Simulation summary

Q: What does r2SCAN+rVV10 give for the band of the symmetric N-H stretch of NH2 bonded to Si (the lower in wavenumber of 2 such; one mode per cell) at the reacting site after the step N-H* + MoO2Cl2 → N-MoO2Cl* + HCl on Si(100)-(2×1), with one NH2 and one H on each dimer, and every NH2 on the same side of the row (1.2 nm² cell) (remark: the product may have lower forms)?
A: The harmonic wavenumber is 3458 cm-1, the anharmonic wavenumber (Morse estimate) is 3299 cm-1 and the harmonic wavenumber with D in place of H is 2500 cm-1.

Task: estimate the DFT-PBEsol result for the band of the bend of OH bonded to two Hf (the lower in wavenumber of 2 such; 3 modes per cell) at the reacting site before the step O-H* + HfI4 → O-HfI3* + HI on hydroxylated (-111) face of monoclinic-phase HfO₂ with singly coordinated OH at 2.3 nm⁻² and bridging OH at 2.3 nm⁻² (A_cell = 1.3 nm²) (remark: such values missed their lab check in r2SCAN+rVV10).
Answer: harmonic wavenumber (intensity-weighted mean) 1023 cm-1

Q: What does DFT-PBEsol give for the band of the antisymmetric Si-N stretch of NH bonded to two Si (one mode per cell) at the reacting site after the step N-H* + SiMe3(NMe2) → N-SiMe3* + HNMe2 on (101) surface of α-cristobalite SiO₂ with 4.9 NH₂ groups per nm² (A_cell = 1.6 nm²) (remark: such values missed their lab check in r2SCAN+rVV10; one of several forms of this termination; the product may have lower forms)?
A: The harmonic wavenumber is 948 cm-1.

Task: estimate the HSE06 at r2SCAN's lattice result for Mg replacing Si complexed with a Si-on-N antisite defect (MgSi–SiN) in beta-Si₃N₄ (charge -2, C1 but nearly Cs symmetry, local vibrational mode: the 3rd highest of 4 found about its light atoms, mostly of atoms other than the defect's Mg) (remark: further local modes may be missing; may lie within the host's longitudinal optical band).
Answer: harmonic wavenumber 1186 cm-1

Task: estimate the PBEsol at r2SCAN's lattice result for C replacing Al complexed with a missing Al atom (CAl–VAl) in corundum (Al₂O₃) (charge -3, C3 symmetry, local vibrational mode: the 2nd highest of 2) (remark: its lab check passed, but had no case like this).
Answer: harmonic wavenumber 946 cm-1

Task: estimate the DFT-PBEsol result for the band of the Ge-H stretch of GeH bonded to three Ge (9 modes per cell) on Ge(111):H with one H on every atop site (A_cell = 1.2 nm²).
Answer: harmonic wavenumber (intensity-weighted mean) 1996 cm-1